First-principles data

Compound, System, Method, Remark, Result
amorphous HfO2 with 6.7 OH per nm², "HfCl4 adsorbed on a full inhibitor layer of octylphosphonic acid (bound by OctPO3H2 + OH* → PC8H17O3* + H* + H2O; 5.0 per nm²), 1.19 nm² cell, gas at 10 Pa", transition-state theory on r2SCAN+rVV10, not checked against measurements; one patch of a glass that a learned potential made; the reference layer relaxed to a lower form; with estimated vibrations, "log10 of the equilibrium fractional coverage by the intact molecule, ignoring reactions (250 °C) -9.9"
bare W(110) slab, "MoCl5 adsorbed on a full inhibitor layer of phenylphosphonic acid (bound by PhPO3H2 → PC6H6O3* + ½ H2; 2.0 per nm²), less one molecule per cell,, in-plane cell area 1.48 nm², pressure of the gas 10 Pa", transition-state theory on rev-vdW-DF2//r2SCAN+rVV10, not checked against measurements; with estimated vibrations, "log10 of the equilibrium fractional coverage by the intact molecule, ignoring reactions (400 °C) 0.0"
bare TiN(100), "Mo(CO)6 adsorbed on a full inhibitor layer of hexafluoroacetylacetone (enol) (bound by Hhfac → C5HO2F6* + ½ H2; 2.8 per nm²), 1.78 nm² cell, gas at 10 Pa", transition-state theory on r2SCAN+rVV10, not checked against measurements; its electronic state is in doubt; with estimated vibrations, "log10 of the equilibrium fractional coverage by the intact molecule, ignoring reactions (250 °C) -8.9"
bare Cu(110) slab, "tricarbonyl(trimethylenemethane)ruthenium adsorbed on a full inhibitor layer of aniline (bound by aniline → C6H6N* + ½ H2; 3.7 per nm²), less one molecule per cell,, in-plane cell area 1.08 nm², pressure of the gas 10 Pa", transition-state theory on optB88-vdW//r2SCAN+rVV10, not checked against measurements; with estimated vibrations, "log10 of the equilibrium fractional coverage by the intact molecule, ignoring reactions (250 °C) -6.2"
"hydroxylated monoclinic ZrO2(-111), with 4.5 bridging OH per nm², carrying the product of O-H* + Ru(EtCp)(NC4H4) → O-Ru(EtCp)* + pyrrole", "H2 adsorbed, 1.33 nm² cell, gas at 10 Pa", transition-state theory on optB88-vdW//r2SCAN+rVV10, not checked against measurements; the precursor's own reaction is doubtful, "log10 of the equilibrium fractional coverage by the intact molecule, ignoring reactions (250 °C) -8.1"
amorphous MoO3 with 4.1 OH/nm² (model of the native oxide on Mo), "tricarbonyl(trimethylenemethane)ruthenium adsorbed on a full inhibitor layer of butylphosphonic acid (bound by BuPO3H2 + OH* → PC4H10O3* + H2O; 3.4 per nm²), in-plane cell area 1.46 nm², pressure of the gas 10 Pa", transition-state theory on HSE06-D3(BJ)//r2SCAN+rVV10, not checked against measurements; one patch of a glass that a learned potential made; with estimated vibrations, "log10 of the equilibrium fractional coverage by the intact molecule, ignoring reactions (250 °C) -9.5"
bare Ru(0001) slab, "tetrakis(ethylmethylamido)hafnium adsorbed on a full inhibitor layer of pyridine (bound by pyridine → pyridine*; 2.5 per nm²), in-plane cell area 1.57 nm², pressure of the gas 10 Pa", transition-state theory on optB88-vdW//r2SCAN+rVV10, not checked against measurements; with estimated vibrations, "log10 of the equilibrium fractional coverage by the intact molecule, ignoring reactions (250 °C) -6.4"
"methylated a-SiO2 slab modeling SiOCH, bearing 2.8 Si-CH3 groups and 1.4 OH groups per nm²", "(1,3-cyclohexadiene)(methylcyclopentadienyl)iridium adsorbed, in-plane cell area 1.45 nm², pressure of the gas 10 Pa", transition-state theory on rev-vdW-DF2//r2SCAN+rVV10, not checked against measurements; one patch of a glass that a learned potential made; the slab may have a lower form, "log10 of the equilibrium fractional coverage by the intact molecule, ignoring reactions (250 °C) -8.1"